Simulation summary

At the RPBE//rev-vdW-DF2 level, CH3CH(CH3)NCHCNCH(CH3)CH3 on Co/Si-terminated CoSi2(110) (remark: the same calculation in rev-vdW-DF2 missed its lab check) shows an energy of formation from CH4(g), NH3(g) and H2(g) of 9.05 eV.
According to RPBE//r²SCAN+rVV10, the reaction GeCl4(g) + H* → GeCl3* + HCl(g) (exchange with a surface group; the two bonds swap partners) at a surface Si atom on H/Si(111) (surface supercell of 1.15 nm²) (remark: not checked against measurements) has a barrier height referenced to the adsorbed state of 2.60 eV, a transition-state energy relative to the separated reactants of 2.76 eV, a reverse barrier height with respect to the products in their adsorbed state of 2.39 eV and an energetic span of the reaction path, desorption included (largest rise from any state to a later one) of 2.76 eV.
At the ωB97X-D3(BJ) level, the transition state of the gas-phase reaction Ru(C2H5)Cp(CO)2 + Si(NH2)(OSiH3)3 → Ru(NHSi(OSiH3)3)Cp(CO)2 + C2H6 (singlet path, step 1 of 3; second reactant: a molecular model of an amino group on oxide; surface modeled: silicon oxynitride) shows an absolute frequency of the imaginary mode of 848 1/cm, an internuclear distance R(Ru–H) of the additional bond between the two reactant fragments of 1.98 angstrom, a Mayer bond order of the extra ruthenium–hydrogen bond connecting the two reactant fragments of 0.16 and a Σq_Hirshfeld (atoms of reactant 1) of 0.51 e.
According to DLPNO-CCSD(T)/CBS//B3LYP-D4 plus ωB97M-V/SMD solvation, HF + GeH(GeH3)(SiH3)2 → GeF(GeH3)(SiH3)2 + H2 (in water) (undissociated species, c = 1 mol/L, pure H2O as implicit solvent only) (remark: checked against only a few measurements; the continuum hydrates HF too weakly) has a change in Gibbs energy on reaction at 25 °C of -9.3 kJ mol⁻¹.
According to DFT (r2SCAN), an O atom (bonded to 3 In and 1 Zn; 2.81 Å from the defect) at an O vacancy holding two H (charge +2; as one H on metal and a hydroxyl; the missing O was bonded to 3 In and 1 Ga; nearest metals Ga at 1.8 Å, In at 2.2 Å, In at 2.5 Å, In at 2.8 Å and In at 3.6 Å) in amorphous indium gallium zinc oxide with an atomic ratio of In:Ga:Zn = 10:1:1 (remark: such values missed their lab check; a learned potential made the glass; includes a lasting rearrangement of the glass; the sign means little, as η is near 1) has an oxygen-17 quadrupolar coupling C_Q of 1.08 MHz and an asymmetry ηQ of the quadrupole coupling tensor of 0.97.
At the LAK on r²SCAN geometries level, a Ga atom (bonded to 4 O; 2.75 Å from the defect) at interstitial H (charge +1; as a hydroxyl; nearest metals Zn at 2.3 Å, Ga at 2.4 Å, Zn at 2.5 Å, Ga at 2.7 Å and Ga at 3.2 Å) in amorphous Ga-Zn oxide (Ga:Zn = 2:1) (remark: such values missed their lab check; a learned potential made the glass; includes a lasting rearrangement of the glass) shows a ⁷¹Ga quadrupolar coupling constant C_Q of -17.2 MHz.
According to r²SCAN+rVV10, a bilayer of α-In2Se3-type Al2Te3 (fourfold side down) sliding from AbBcA BcCaB to AbBcA CaAbC stacking (site letters run upward through the stack, cations lowercase and anions uppercase) has a lattice constant a (taken from the isolated layer and kept fixed) of 4.085 angstrom.
At the harmonic transition-state theory on rev-vdW-DF2 level, the reaction CH3C(CH3)NCCH2* → CH3CCH3* + CH2CN* on Al/Cu-terminated η2-CuAl(001) (axes b < c < a) (remark: this method missed its lab check on barriers) shows a base-10 logarithm of the forward reaction rate constant in s⁻¹ at 200 °C of 1.8, a base-10 logarithm of the forward reaction rate constant in s⁻¹ at 300 °C of 3.7, a base-10 logarithm of the forward reaction rate constant in s⁻¹ at 400 °C of 5.1 and a log10 of the backward rate constant in site⁻¹ s⁻¹ at 300 °C and unit coverages of 1.2.
At the RPBE//rev-vdW-DF2 level, the reaction RhO(hfac)* → RhO* + hfac* on Rh(100) (hfac: hexafluoroacetylacetonate) (remark: an earlier saddle may be higher) shows an intrinsic activation energy of the surface step, from the adsorbed reactant of 0.52 eV.
According to DFT (r2SCAN), antipolar orthorhombic (Pbca) ZrO2 with S on 6.25% of the anion sites (variable-cell relaxation to zero stress, Zr32O60S4 supercell) (remark: not checked against measurements) has a ΔE vs. Pca2_1 of -25.9 meV per formula unit.
At the optB86b-vdW level, a heterobilayer with HfS2 on top of polar CuInP2Se6 (√3×√3 overlayer rotated by 30° on a 1×1 polar layer strained to match it, the polar layer's out-of-plane polarization pointing into HfS2, which sits on the side holding the Cu) (remark: not checked against measurements; rough, as the gap is nearly or fully closed) shows a ΔV (vacuum above minus vacuum below) of 0.159 V.
At the DFT (r2SCAN) level, an O atom (bonded to 3 In and 1 Zn; 3.93 Å from the defect) at interstitial H (charge +1; as a hydroxyl; nearest metals In at 2.6 Å, In at 2.7 Å, In at 2.7 Å, In at 2.8 Å and In at 2.9 Å) in amorphous In-Zn oxide (In:Zn = 1:1) (remark: such values missed their lab check; a learned potential made the glass) shows an oxygen-17 quadrupolar coupling C_Q of -2.41 MHz and an asymmetry ηQ of the quadrupole coupling tensor of 0.26.